r²SCAN+rVV10 predicts that calcium selenide (CaSe) (#194) has a hole mass (in the ab plane) of 0.59 m_e and a hole mass (along c) of 0.86 m_e.
r²SCAN+U predicts that VCaO2 (#166) has a hole mass (in the ab plane) of 8.6 m_e and a hole mass (along c) of 22 m_e.
r²SCAN+rVV10 predicts that Ga5CuTe8 (#5) has a hole mass (along a) of 0.26 m_e, a hole mass (along b) of 0.65 m_e and a hole mass (along c) of 2.4 m_e.
r2SCAN gives K2Be(C2O4)2 (Pnma) a hole mass (along a) of 8.5 m_e, a hole mass (along b) of 14 m_e and a hole mass (along c) of 48 m_e.
r²SCAN+U predicts that Ta2NiMg2O8 (#15) has a hole mass (along c) of 1.7 m_e, a hole mass (along b) of 5.4 m_e and a hole mass (along a) of 14 m_e.
r2SCAN gives BaYInO4 (P21/c) a hole mass (along b) of 0.57 m_e and a hole mass (along c) of 3.2 m_e.
r²SCAN+U+rVV10 gives CdI2-type VI2 (P-3m1) a hole mass (in the ab plane) of 4.6 m_e and a hole mass (along c) of 7.4 m_e.
r²SCAN+rVV10 predicts that La2TeS2 (#71) has a hole mass (along b) of 1.7 m_e, a hole mass (along a) of 3.5 m_e and a hole mass (along c) of 17 m_e.
r²SCAN+U gives Mn2P3O11 (#2) a hole mass (at 8° from [1−11]) of 3.9 m_e, a hole mass (at 17° from [10−1]) of 7.4 m_e and a hole mass (at 12° from [110]) of 22 m_e.
r²SCAN+rVV10 predicts that C18H48Ge4Si (#146) has a hole mass (in the ab plane) of 16 m_e and a hole mass (along c) of 11 m_e.
r²SCAN+rVV10 predicts that C10H13N5OS (#5) has a hole mass (at 3° from a) of 22 m_e and a hole mass (along b) of 27 m_e.
r2SCAN gives lanthanum vanadate (LaVO4) (#125) a hole mass (in the ab plane) of 2.0 m_e.
r2SCAN gives Ga3Ba3N5 (#2) a hole mass (at 4° from [111]) of 1.1 m_e, a hole mass (at 20° from a) of 2.2 m_e and a hole mass (at 4° from [01−1]) of 4.1 m_e.
r2SCAN predicts that Ag4TeSe2 (#1) has a hole mass (at 8° from a) of 0.46 m_e, a hole mass (at 9° from the normal to the ac plane) of 1.8 m_e and a hole mass (at 10° from c) of 2.2 m_e.
r²SCAN+rVV10 gives C16H20Cu2MgN2O22 (#2) a hole mass (along a) of 6.2 m_e.
r²SCAN+rVV10 predicts that PbRb2SeS (#11) has a hole mass (along b) of 0.46 m_e, a hole mass (at 18° from a) of 2.8 m_e and a hole mass (at 18° from the normal to the ab plane) of 4.2 m_e.
r2SCAN gives palladium tetrafluoride (PdF4) (#43) a hole mass (along b) of 6.7 m_e, a hole mass (along c) of 11 m_e and a hole mass (along a) of 11 m_e.
r²SCAN+rVV10 gives C12H10AgN3O5 (#5) a hole mass (normal to the ab plane) of 2.7 m_e.
r²SCAN+rVV10 gives AlBaCl5 (#15) a hole mass (at 14° from the normal to the bc plane) of 6.2 m_e, a hole mass (at 14° from c) of 18 m_e and a hole mass (along b) of 22 m_e.
r2SCAN predicts that BaYMgNbO6 (P1) has a hole mass (at 26° from the normal to the ab plane) of 1.9 m_e, a hole mass (at 10° from [1−1−1]) of 5.7 m_e and a hole mass (at 21° from [01−1]) of 7.2 m_e.
r²SCAN+rVV10 predicts that RaPb5S6 (C2/m) has a hole mass (at 8° from [101]) of 0.40 m_e, a hole mass (at 9° from [10−1]) of 0.44 m_e and a hole mass (along b) of 0.55 m_e.
r²SCAN+rVV10 predicts that CsRbAg2HfSe4 (P2) has a hole mass (along a) of 0.59 m_e, a hole mass (along b) of 0.65 m_e and a hole mass (normal to the ab plane) of 6.5 m_e.
r²SCAN+U gives WVO4 (#109) a hole mass (in the ab plane) of 1.7 m_e and a hole mass (along c) of 4.8 m_e.
r²SCAN+rVV10 gives Si2As2O7 (#2) a hole mass (at 4° from a) of 3.3 m_e, a hole mass (at 14° from the normal to the ac plane) of 15 m_e and a hole mass (at 15° from the normal to the ab plane) of 29 m_e.